Formula	Space group	System	Method	RPBE formation energy with respect to the mixture of competing phases [meV/atom]
trigonal Rb2PdC2	No. 164	compare: mixture	RPBE against the same mixture	18